First-principles data

| compound | theory | result |
|---|---|---|
| Mg2(fumarate)(terephthalate)(pyrazine) | PBE-D3 | binding of NF3 18.8 kJ/mol; binding of CHF3 34.0 kJ/mol; density 0.696 g/cm³; largest sphere that passes 4.8 Å |
| Mg2(F₂BDC)(BDC)(TED) (TED = triethylenediamine) | r²SCAN-D4 | binding of NF3 21.0 kJ/mol; density 0.743 g/cm³; largest sphere that fits 9.09 Å; largest sphere that passes 7.3 Å |